{"formula": "GaAlO3", "sg": "R-3", "case": "neutral Al interstitial, 40-atom cell, from the pure elements", "xc": "DFT (PBEsol)", "E_f [eV]": 5.33}
{"formula": "rhombohedral NaBr", "sg": "R3̄m, rhombohedral", "case": "neutral bromine vacancy (V_Br), biaxially strained by +1.5% in the (111) plane, supercell of 32 atoms, bromine-rich", "xc": "DFT (PBE)", "E_f [eV]": 4.18}
{"formula": "Si4CGe3", "sg": "Amm2", "case": "neutral Ge vacancy (site 2 of 2), 32-atom cell, from the pure elements", "xc": "DFT (PBEsol)", "remark": "doubtful", "E_f [eV]": 0.56}
{"formula": "trigonal Sn₂Si₄C₃Ge₃", "sg": "P3m1, trigonal", "case": "neutral antisite tin on the germanium sublattice (Sn_Ge) (site 2 of 3), vs. pure elements, 36 atoms/cell", "xc": "DFT-LDA", "remark": "doubtful: it includes the strain energy of another functional's geometry", "E_f [eV]": 0.95}